Simulation summary

Task: estimate the MS2 result for Mg2RuH6 (Fm-3m) (at 6 GPa).
Answer: calculated electronic band gap 3.73 eV

Q: What does hybrid DFT (HSE06) give for cesium silver platinum fluoride (CsAgPtF6) (P312) (keeping the RbAgPtF6 lattice)?
A: The calculated electronic band gap is 4.06 eV.

Q: What does r2SCAN+rVV10 give for Mn4FeRu3Ni4Ga4 (P-43m) (+1.5% uniaxial strain along [111])?
A: The calculated electronic band gap is 0.00 eV.

Task: estimate the DFT (r2SCAN) result for barium tin phosphide (Ba2SnP2) (Immm).
Answer: calculated electronic band gap 0.00 eV

Q: What does hybrid DFT (HSE06) give for Ge2Sb2Se5 (Cm) (+0.5% [100] uniaxial strain) (remark: doubtful: the cells may differ in a second way, such as a distortion that only some of them made, so their differences needn't come from the stated change)?
A: The calculated electronic band gap is 0.27 eV.

Q: What does HSE06@PBE give for Sr2SiCN4 (C2/m)?
A: The calculated electronic band gap is 2.66 eV.

Task: estimate the HSE06+D3 result for C12Cl8N4S2 (C2/m) (under 3 GPa).
Answer: calculated electronic band gap 0.96 eV

Q: What does HSE06+D3(BJ) give for Au2GeSe3 (Cmc21) (-1.5% biaxial strain in the (100) plane)?
A: The calculated electronic band gap is 1.53 eV.

Task: estimate the GW (G0W0 from r2SCAN) result for Cs6H4ClF (C2/m).
Answer: calculated electronic band gap 5.13 eV

Q: What does MS-PBEl give for intermetallic Sr2CoPd3Al4 (P-4m2) (keeping the Sr2CoPd3Ga4 lattice)?
A: The calculated electronic band gap is 0.00 eV.

Task: estimate the DFT (LDA) result for lithium bismuth antimonide (Li9BiSb2) (Immm) ((001)-plane biaxial strain: -0.75%).
Answer: calculated electronic band gap 0.59 eV

Task: estimate the DFT (LDA) result for BiIn2SbTe6 (Cm).
Answer: calculated electronic band gap 0.00 eV